First-principles data

C3 Li2 (space group C2/m, No. 12) was studied in DFT (PBE), where its mean radius of the first coordination shell around the carbon site equals 1.721 Å.